Calculated properties

At the r2SCAN level, triclinic RhNi3Ag2 (P1, no. 1) (remark: doubtful: the cells may differ in a second way, such as a distortion that only some of them made, so their differences needn't come from the stated change) shows a density of states within about 0.4 eV of the Fermi level of 0.916 states/eV per atom, a spin polarisation near the Fermi level of -55.39 % and a largest spin moment on one atom of 0.816 μB.
At the PBEsol level, orthorhombic Ta2MoN3 (Pmc21, no. 26) shows a density of states within about 0.4 eV of the Fermi level of 0.410 states/eV per atom, a shear modulus (Hill average) of 134.9 GPa, a Young's modulus (Hill average) of 354.9 GPa, a Poisson's ratio (Hill average) of 0.316, a longitudinal speed of sound in a polycrystal of 6.319 km/s and a transverse speed of sound in a polycrystal of 3.278 km/s.
According to r2SCAN, orthorhombic Rh5PtAl6 (Cmmm, no. 65) has a density of states within about 0.4 eV of the Fermi level of 0.304 states/eV per atom.
According to vdW-DF-C09, titanium on the hafnium site (Ti_{Hf}) (site 1 of 2) in monoclinic Hf2InTe4 (P2/m, no. 10) (1/8 substitution) has a density of states within about 0.4 eV of the Fermi level of 0.476 states/eV per atom.
At the HSE03 level, MoN (P31c) (remark: doubtful: the cell isn't fully relaxed) shows a density of states within about 0.4 eV of the Fermi level of 0.288 states/eV per atom.
At the TM level, silver on the magnesium site (Ag_{Mg}) in tetragonal Mg4CuGa (I422, no. 97) (1/16 substitution) shows a density of states within about 0.4 eV of the Fermi level of 0.365 states/eV per atom.
According to r2SCAN, lithium on the gold site (Li_{Au}) (site 2 of 3) in orthorhombic Pd2Au5Zn (Pbam, no. 55) (5% Li-doped) has a density of states within about 0.4 eV of the Fermi level of 0.254 states/eV per atom.
According to HSE06, neutral titanium on the platinum site (Ti_{Pt}) in tetragonal TiIrPt2 (P4/mmm, no. 123) (supercell size: 32 atoms) has a density of states within about 0.4 eV of the Fermi level of 0.370 states/eV per atom.
In experiments on Mn3Ge (P63/mmc), the ordered moment is 2.4 μB (D0_19, for Mn, 77 K, composition Mn3.4Ge). According to BEEF-vdW, hexagonal Mn3Ge (P63/mmc) has a density of states within about 0.4 eV of the Fermi level of 0.979 states/eV per atom, a spin polarisation near the Fermi level of -19.63 % and a largest spin moment on one atom of 3.073 μB.
At the r2SCAN level, chromium on the aluminum site (Cr_{Al}) in CsCl-type FeAl (1/16 substitution) (remark: doubtful) shows a density of states within about 0.4 eV of the Fermi level of 0.599 states/eV per atom, a spin polarisation near the Fermi level of -37.28 %, a net spin moment of the cell of 12.05 μB and a largest spin moment on one atom of 2.134 μB.
According to r2SCAN, Al substituting for Ti (3-fold site) in Ti8C5 (R-3m) (1 in 16) has a density of states within about 0.4 eV of the Fermi level of 0.454 states/eV per atom.
At the HSEsol level, Hf3Zr2CN4 (R3m) shows a density of states within about 0.4 eV of the Fermi level of 0.240 states/eV per atom.
At the SCAN level, tetragonal Sc2FePd (P4/mmm, no. 123) shows a density of states within about 0.4 eV of the Fermi level of 0.303 states/eV per atom.
At the r2SCAN level, zinc on the magnesium site (Zn_{Mg}) in tetragonal Mg2PdBi (P4/mmm, no. 123) (1/16 substitution) shows a density of states within about 0.4 eV of the Fermi level of 0.333 states/eV per atom.
According to r2SCAN+SOC, chlorine on the fluorine site (Cl_{F}) (site 2 of 3) in orthorhombic Ba2F5 (Ibam, no. 72) (5% Cl-doped) (remark: doubtful: the cell isn't fully relaxed) has a density of states within about 0.4 eV of the Fermi level of 0.253 states/eV per atom.
At the r2SCAN+rVV10 level, Zn substituting for Pd in Y2CoPdC (P4/mmm) (1 in 6) shows a density of states within about 0.4 eV of the Fermi level of 0.447 states/eV per atom.
According to r2SCAN, a neutral hydrogen interstitial defect (H_{i}) in tetragonal Cs2ZnF5 (P4/mmm, no. 123) (supercell size: 32 atoms) (remark: doubtful: the average over energy may be far from the value at the Fermi level itself, and can even change the other way) has a density of states within about 0.4 eV of the Fermi level of 0.468 states/eV per atom.
According to optB88-vdW, I substituting for Se in La3Se4 (I-43d) (1 in 16) has a density of states within about 0.4 eV of the Fermi level of 0.626 states/eV per atom.
At the PBEsol level, a neutral vacancy on the oxygen sublattice (V_{O}) (site 4 of 5) in orthorhombic Sc3IrO7 (C2221, no. 20) (supercell size: 44 atoms) (remark: not the ground state; doubtful: the cells may be in different spin or electronic states, so their differences needn't come from the stated change) shows a density of states within about 0.4 eV of the Fermi level of 0.356 states/eV per atom, a spin polarisation near the Fermi level of -20.03 %, a net spin moment of the cell of 3.85 μB and a largest spin moment on one atom of 0.720 μB.
At the SOGGA level, Cu substituting for Fe (site 3 of 3) in Fe4CoNi11 (P4/mmm) (12.5% Cu) shows a density of states within about 0.4 eV of the Fermi level of 0.863 states/eV per atom, a spin polarisation near the Fermi level of -57.41 %, a net spin moment of the cell of 36.95 μB and a largest spin moment on one atom of 2.843 μB.
At the PBEsol level, tin on the aluminum site (Sn_{Al}) (site 1 of 3) in orthorhombic Cu4ZnAl3 (Pmma, no. 51) (1/12 substitution) shows a density of states within about 0.4 eV of the Fermi level of 0.224 states/eV per atom.
According to PBEsol, hafnium on the tungsten site (Hf_{W}) in rhombohedral TaWMoP3 (R3, no. 146) (1/4 substitution) has a density of states within about 0.4 eV of the Fermi level of 0.416 states/eV per atom.
At the PBEsol level, orthorhombic CrFe3Co4 (Fmm2, no. 42) shows a density of states within about 0.4 eV of the Fermi level of 1.453 states/eV per atom, a spin polarisation near the Fermi level of 19.41 %, a largest spin moment on one atom of 0.938 μB and an energy of mixing from CrCo and FeCo in the Pmma structure of -32.18 meV/atom.
At the r2SCAN+rVV10 level, tetragonal Zr2Fe2In (P4/mbm, no. 127) shows a density of states within about 0.4 eV of the Fermi level of 0.700 states/eV per atom, a spin polarisation near the Fermi level of -9.01 % and a largest spin moment on one atom of 2.318 μB.